r2SCAN+rVV10 run on SnNiTm in Pnma (remark: 4f levels left out) finished: calculated electronic band gap = 0.0 eV
DFT-r2SCAN run on Ti3TcZn2 in P-3m1, (11-20) surface finished: r²SCAN adsorption energy of F = -2.58 eV
r2SCAN+rVV10 run on A15 IrNb3(111) surface finished: E_surf = 3.2 J/m^2
DFT-r2SCAN run on ReHf5Ba24O36 in P-3 finished: modulus of rigidity = 40 GPa, Young's modulus E = 103 GPa
DFT-r2SCAN run on BiAl72O72N23 in P3m1 finished: D_calc = 3.89 g/cc, energy relative to the most stable decomposition products = 118 meV/atom, cohesive energy = 6.12 eV/atom
BEEF-vdW, on RPBE's structures run on In5Cd2Mg5(31-3) surface in C2/m (remark: relaxed again to a volume 8% larger than its try's) finished: adsorption energy ΔE_Cl calculated with the BEEF-vdW functional = -1.81 eV
DFT-r2SCAN run on CdPo (cadmium polonide) in F-43m finished: calculated electronic band gap = 0.0 eV
HSE06+MBD-FI (on r2SCAN+rVV10's structures) run on SnPbS2 in Pmc2_1, scheme: MBD-FI, parts: layers finished: E_exf (HSE06+MBD-FI) = 31.8 meV Å⁻²
r2SCAN+rVV10 run on CdAg2GeSe4(101) surface in I-4 finished: E_surf = 0.4 J/m^2
DFT-r2SCAN run on SnCuPt6(331) surface in Fm-3m finished: E_surf = 1.7 J/m^2
DFT-r2SCAN run on SnCdMg14 in P-6m2 finished: modulus of rigidity = 19 GPa, Young's modulus E = 50 GPa
B3LYP run on BeZnSe2 in I-42d finished: E_f = -0.9 eV/atom
DFT-r2SCAN run on Cu5Pd4Si in P-1 finished: net magnetic moment μ = 0.0 μB per atom
HSE06 with spin-orbit coupling run on HgAg2GeTeS3 in Cm finished: calculated electronic band gap = 0.8 eV
DFT-r2SCAN run on antiperovskite Ca3GeN(221) surface finished: E_surf = 0.9 J/m^2
PBEsol, at the ground state's structure run on GdRbO2 in R-3m finished: predicted Ce³⁺ 5d level position below the host CBM = 0.23 eV
DFT-r2SCAN run on Rh2Zn2B in Cmcm finished: modulus of rigidity = 70 GPa, Young's modulus E = 186 GPa
DFT-r2SCAN run on RuCo3Ce2(10-11) surface in R-3m finished: energy of adsorption of H2O (r²SCAN meta-GGA) = -0.84 eV, energy of adsorption of NH3 (r²SCAN meta-GGA) = -0.74 eV, r2SCAN adsorption energy difference (H2O minus NH3) = -0.094 eV
r2SCAN+rVV10 run on Ba2GeP2 in P2_1/c finished: net magnetic moment μ = 0.0 μB per atom
DFT-r2SCAN run on Fe3Si in Fm-3m finished: calculated electronic band gap = 0.0 eV [observed: band gap 0 eV (metallic, no gap)]
r2SCAN+rVV10 run on SnGa2CdAs4 in I-42m finished: D_calc = 5.54 g/cc, energy relative to the most stable decomposition products = 24 meV/atom, cohesive energy = 3.17 eV/atom
DFT-r2SCAN run on V5SiC2 in Cmcm finished: modulus of rigidity = 143 GPa, Young's modulus E = 355 GPa
DD-r2SCANH with spin-orbit coupling run on RbGe3As3 in Pnma finished: calculated electronic band gap = 1.6 eV
DFT-r2SCAN run on ThK2O3 in C2/c finished: average volume per atom = 19 Å^3/atom
r2SCAN+rVV10 run on 4H-tin disulfide(0001) surface finished: E_surf = 0.1 J/m^2
r2SCAN, against HSE06's band edges run on pyrochlore scandium disilicate, point defect H_i finished: donor transition level below the conduction band minimum = 1.83 eV, deepest defect transition level, from the nearer of the VBM and CBM = 1.83 eV, acceptor CTL w.r.t. VBM = 3.85 eV, formation energy of interstitial H⁺ with the Fermi level at the valence band maximum (H2 gas reference) = -1.05 eV
DFT-r2SCAN run on Sn3Pd5Ba(130) surface in Cmcm finished: work function Φ = 3.9 eV
DFT-r2SCAN run on Ga3Co2(01-12) surface in P-3m1 finished: work function Φ = 4.7 eV
DFT-r2SCAN run on Zn6AgLi in Pmm2 finished: net magnetic moment μ = 0.0 μB per atom
DFT-HSE06 run on SrFe2P4O14 in P-1 finished: net magnetic moment μ = 0.0 μB per atom
r2SCAN+U run on Mo2Gd2O7 in I4_1/a finished: free energy of adsorption ΔG_ads of OH = -0.35 eV, OER overpotential = 1.84 V, reaction Gibbs energy ΔG of the OH-to-O step = 0.26 eV, absolute deviation of the OH* → O* reaction free energy from 1.6 eV = 1.34 eV
DFT-r2SCAN run on Ru3Ga in P4/mmm finished: net magnetic moment μ = 0.0 μB per atom